Calculations on a Ni-for-Ti substitution in anatase (TiO2) with HSE (remark: this charge state isn't settled) yield a displacement of the Ni atom from the lattice site (charge +4) of 0.39 Å.